First-principles data

formula & symmetry & theory & ⟨q_Bader⟩(Rb) [e] & ⟨q_Bader⟩(Sc) [e] & ⟨q_Bader⟩(In) [e] & ⟨q_Bader⟩(Te) [e] \\
\hline
RbScInTe3 & P2_1/m & r2SCAN+rVV10 & 0.79 & 1.69 & 0.47 & -0.99 \\